Simulation summary

atomic P on the Al/Ni-terminated NiAl(110) surface (1.4 P atoms/nm², most stable site) was studied in r2SCAN+rVV10 on rescaled rev-vdW-DF2 geometries (remark: the same calculation in rev-vdW-DF2 missed its lab check on pure metals), where its phosphorus adsorption energy ΔE$_{ads}$ referenced to PH$_{3}$(g) − 3/2 H$_{2}$(g) (negative values are exothermic) equals -1.00 eV.
(Ge, Ti):Hf$_{0.5}$Zr$_{0.5}$O$_{2}$, antipolar orthorhombic Pbca, Ge/(all cations) = 3.12%, Ti/(all cations) = 3.12% (fully relaxed, single Hf$_{15}$Zr$_{15}$GeTiO$_{64}$ SQS) was studied in HSE06 on r2SCAN+rVV10 geometries (remark: not checked against measurements), where its relative energy with respect to the ferroelectric Pca2_1 phase equals 7.1 meV per formula unit.
Within optB88-vdW//rev-vdW-DF2, adsorbed C$_{2}$H$_{5}$ on the Al/Cu-terminated (001) facet of the η2 phase of CuAl (lattice parameters a > c > b) (remark: the same calculation in rev-vdW-DF2 missed its lab check) is found to have a formation energy (reference species: CH$_{4}$(g), H$_{2}$(g)) of 0.54 eV.
Within HSE06 on r2SCAN geometries, Mg on Al's site at the Al core of the 30° Shockley partial in AlAs (space group F-43m) (Burgers vector 1/6⟨112⟩, line along ⟨110⟩, glide plane (111), core structure: glide set, with its core atoms paired along the line, one defect per 16.1 Å of line) (remark: the same calculation in r2SCAN missed its lab check in Si; includes the potential of a charged line, which depends on the cell) is found to have a binding energy to the dislocation (positive = attractive) at a Fermi level 0.86 eV above the VBM of 1.04 eV and a binding energy to the dislocation (positive = attractive) at a Fermi level 1.83 eV above the VBM of 0.16 eV.
Within HSE, Li on Al's site in In3AlAs4 (space group P-43m) (an ordered alloy, with the pure elements as reservoirs) (remark: not checked against measurements) is found to have a formation energy for E$_{F}$ in the middle of the band gap of 1.66 eV, an energetically most favorable charge state, Fermi level halfway between VBM and CBM of -2 e and a formation energy E$_{f}$ of the defect with charge -2 for a Fermi level at the top of the valence band of 2.70 eV.
Within binary-encounter-Bethe (BEB) theory on Hartree-Fock orbitals with an ωB97M-V threshold, gaseous S(NHMe)(NEtMe) (name: (ethylmethylamido)(methylamido)sulfur) (remark: not checked against measurements) is found to have an electron collisional ionisation rate coefficient in a Maxwellian plasma with kT_e = 2 eV of 6.2e-16 m³/s, an electron collisional ionisation rate coefficient in a Maxwellian plasma with kT_e = 3 eV of 4.2e-15 m³/s, an electron collisional ionisation rate coefficient in a Maxwellian plasma with kT_e = 5 eV of 2.5e-14 m³/s and an electron collisional ionisation rate coefficient in a Maxwellian plasma with kT_e = 10 eV of 1.3e-13 m³/s.
A Zn atom (bonded to 3 O and 1 H; to 4 O without the defect; 1.92 Å from the defect) at an O vacancy holding two H (charge 0; as two H on metals; the missing O was bonded to 4 Zn; nearest metals Zn at 1.9 Å, Zn at 1.9 Å, Zn at 1.9 Å, Zn at 2.2 Å and Ga at 3.5 Å) in amorphous 5:1:6 indium-gallium-zinc oxide was studied in LAK on r2SCAN geometries (remark: such values missed their lab check; a learned potential made the glass), where its ⁶⁷Zn quadrupole coupling constant (C_Q) equals 28.3 MHz.
A Ga atom (bonded to 4 O at 1.82 to 1.88 Å) in amorphous gallium zinc oxide with an atomic Ga:Zn ratio of 2:1 (pristine, quenched model 4) was studied in LAK on r2SCAN geometries (remark: such values missed their lab check; a learned potential made the glass; the sign means little, as η is near 1), where its C_Q (e²qQ/h) of ⁷¹Ga equals 13.3 MHz.
Within r2SCAN+rVV10, t-phase Hf$_{0.25}$Zr$_{0.75}$O$_{2}$ (P42/nmc) with 6.25% Gd (cation-site basis) and 1.56% compensating O vacancies (O-site basis) (fully relaxed, single Zr$_{23}$Hf$_{7}$Gd$_{2}$O$_{63}$ SQS) (remark: not checked against measurements) is found to have a short lattice constant of the pseudocubic cell of 5.100 Å, an intermediate pseudocubic lattice constant of 5.108 Å and a pseudocubic long-axis length of 5.183 Å.
The reaction Al-O + H2 → Al-H + H-O of one molecule with one Al-O bond in vitreous HfAl$_{2}$O$_{5}$ (Al–O scission at a site chosen as representative, 1.79 Å bond, target Al bound to 4 O, leaving-group O shared by 2 Al and 2 Hf at 107°, 109° and 110° to the cleaved bond) was studied in rev-vdW-DF2 on r2SCAN+rVV10 geometries (remark: the same calculation in r2SCAN+rVV10 missed its lab check on reaction energies; a learned potential made the glass; other bonds change too; the search is unsure in glasses with a metal; the attacked bond doesn't fully break), where its Δ$_{r}$E relative to the infinitely separated molecule and glass, negative if exoergic equals 1.92 eV.
C on N's site next to interstitial H in wurtzite AlN (space group P63mc) (charge +1, Cs symmetry, local vibrational mode: the 2nd highest of 2, a bend or wag of H across its bond to C) was studied in HSE06 at r2SCAN's lattice (remark: may lie within the host's longitudinal optical band), where its harmonic vibrational wavenumber equals 939 cm^-1.
Within r²SCAN, a freestanding 4.03 nm (110) film of AlOs (space group Pm$\bar{3}$m, No. 221) (19-atomic-layer-thick film) (remark: this method missed its lab check on elements' work functions) is found to have a workfunction ϕ of 4.88 eV.
Within r2SCAN ΔSCF on r2SCAN+rVV10 geometries, an O atom (in HO2; bonded to O, and to Si of the surface) of reacted O2 (turned into HO2 (with H from the slab, on Si)) on α-cristobalite SiO$_{2}$(101) with surface Si-H at 4.9 per square nanometre (adsorbate coverage of 0.61 per nm²) (remark: not checked against measurements; other products may be lower) is found to have an O 1s binding-energy shift excluding final-state relaxation, relative to O coordinated to 2 H in gaseous H$_{2}$O of 1.54 eV.
Within rev-vdW-DF2, the reaction Ti(N(CH3)2)2Cl2* + H* → Ti(N(CH3)2)Cl2* + HN(CH3)2* on Al-terminated γ-TiAl(110) precovered with 6.6 H per nm² (1.37 nm² cell) (remark: the layer has a lower arrangement that the search missed; the layer rearranges into a lower form than its reference; the barrier may be too low, as DFT didn't follow the whole path; DFT didn't follow the whole path) is found to have a TS Ti···N distance (bond cleavage) of 2.42 Å, a forming N-H bond distance at the TS of 1.41 Å, an abs(ν$_{imag}$) at the TS, rigid slab of 1253 cm^-1, a Q$_{ads}$^TS (Bader, net) of -1.92 e and a zero-point energy correction to the forward activation energy of -0.05 eV.
Within harmonic transition-state theory on optB88-vdW//rev-vdW-DF2, the conversion of adsorbed Ir(acac)3 into adsorbed Ir(acac)2 plus adsorbed acac on Ir(111) covered beforehand with 3.1 C$_{2}$H$_{5}$ per nm² (1.61 nm² cell, acac: acetylacetonate) (remark: the same calculation in rev-vdW-DF2 missed its lab check on clean surfaces' barriers; DFT didn't follow the whole path; may be too fast, as any rise to the separated fragments isn't counted) is found to have a log10 of the rate constant of the forward reaction in s⁻¹ at 200 °C of -4.2, a log10 of the rate constant of the forward reaction in s⁻¹ at 300 °C of -1.3 and a log10 of the rate constant of the forward reaction in s⁻¹ at 400 °C of 0.8.
GeH4 adsorbed on hydroxylated wurtzite ZnO(0001), with 5.6 bridging OH per nm² (coverage 0.92 per nm², intact) was studied in ωB97M-V//r2SCAN+rVV10 (remark: not checked against measurements; the slab has an unscreened polarization field), where its ΔE$_{ads}$ (negative means binding) equals -0.40 eV.
Within rev-vdW-DF2, SiH$_{2}$I$_{2}$ on the Si-terminated (10$\bar{1}$2) surface of NbSi$_{2}$ precovered with 16.3 F/nm² (A = 1.53 nm²) (remark: the surface itself rearranges; it may split as it lands; the layer has a lower arrangement that the search missed; may include a further rebuilding of the surface) is found to have a Bader charge on the adsorbate (net) of 0.08 e, a work function change upon adsorption, ΔΦ of -0.11 eV and a highest unscaled harmonic adsorbate frequency ω$_{max}$ of 2207 cm^-1.
the reaction SiH4* + F* → SiH3* + HF* on Si-terminated PtSi(011) (axes b < a < c) precovered with 5.1 F per nm² (A = 1.58 nm²) was studied in r2SCAN+rVV10//rev-vdW-DF2 (remark: the same calculation in rev-vdW-DF2 missed its lab check on clean surfaces' barriers; the barrier may be too high, as the path starts above the reactants' lowest state), where its activation barrier for the back reaction starting from separately adsorbed products equals 1.59 eV and its transition-state destabilization relative to the clean surface, both energies referenced to the gas (positive = less stable) equals 1.21 eV.
Within r2SCAN with HSE06 band edges, a Si interstitial defect (Si$_{\mathrm{i}}$) in CuAu-ordered Ga$_{0.5}$Al$_{0.5}$As (ordered phase of the alloy, optimal growth conditions for incorporation, Si chemical potential 0 eV relative to its elemental reference) (remark: a lower state may be missing; not checked against measurements) is found to have a formation energy E$_{f}$ of the defect with charge -1 for a Fermi level at the top of the valence band of 5.73 eV and a formation energy E$_{f}$ of the defect with charge -2 for a Fermi level at the top of the valence band of 7.42 eV.
Within r2SCAN on r2SCAN+rVV10 geometries, a C atom (in C6H18N3Si; bonded to 3 H and N; C-N 1.49 Å) of reacted SiH(NMe2)3 (split into C6H18N3Si (on N and Si) and H (on N)) on pristine (0001) facet of β-phase Si$_{3}$N$_{4}$ (adsorbate coverage of 0.67 per nm²) (remark: the surface is metastable, as it has a lower form; other products may be lower) is found to have a ground-state QTAIM charge of C of 0.24 e, a q$_{Bader}$(C) with the core hole (hole charge included) of -0.81 e and an increase in the adsorbate's Bader electron population with the core hole (an overestimate of the charge transfer) of 0.17.
Within r2SCAN on HSE06 geometries, Ag on Si's site in zinc-blende SiGe (space group F-43m) (an ordered alloy, charge 0, spin 1/2, about Cs symmetry, nucleus: Ge with 3 Si at 2.36 to 2.38 Å and 1 Ag at 2.47 Å, 4.09 Å from the atom with the most spin) (remark: not the lowest state that a search found; not HSE06's ground state; may be spin-contaminated; sensitive to the k-mesh; rough, as it's sensitive to the k-mesh; the isotropic part lacks core polarization) is found to have an isotropic hyperfine coupling A$_{iso}$ of the ⁷³Ge nucleus of -31.7 MHz and a ⁷³Ge dipolar hyperfine constant T (A∥ = a$_{iso}$ + 2T) of -7.37 MHz.
the reaction Rh(C2H4)2(Cp)* → Rh(C2H4)2* + (Cp)* on Rh(111) precovered with 10.2 O per nm² (A = 1.57 nm²) was studied in optB88-vdW//rev-vdW-DF2 (remark: the same calculation in rev-vdW-DF2 missed its lab check on clean surfaces' barriers; the barrier may be too high, as the path starts above the reactants' lowest state; the clean surface's value is doubtful; DFT didn't follow the whole path; it binds differently on the clean surface), where its transition-state destabilization relative to the clean surface, both energies referenced to the gas (positive = less stable) equals 0.89 eV.
An H atom (neighbours Ga at 1.58 Å (which has 3 O), Zn at 2.12 Å (3 O); nearest O at 2.56 and 2.56 Å) at an O vacancy holding one H (charge +1; as H on metal; the missing O was bonded to 1 Ga and 3 Zn; nearest metals Ga at 1.7 Å, Zn at 2.2 Å, Zn at 2.3 Å, Zn at 2.6 Å and Zn at 3.4 Å) in amorphous gallium zinc oxide with an atomic Ga:Zn ratio of 1:2 was studied in HSE06 on r2SCAN geometries (remark: such values missed their lab check, which had only other elements; a learned potential made the glass), where its ²H C_Q equals 0.070 MHz and its asymmetry η$_{Q}$ of the quadrupole coupling tensor equals 0.14.
CH$_{3}$OH* + O* → CH$_{3}$O* + OH* on Ru(0001) predosed to 5.9 O per nm² (A = 1.02 nm²) was studied in r2SCAN+rVV10//rev-vdW-DF2 (remark: not checked against measurements), where its ΔE$_{rxn}$ (species adsorbed separately) equals 0.33 eV.